DFT-r2SCAN run on NaLi2TaO4 (space group I-42m) finished: atomic volume = 12 Å^3/atom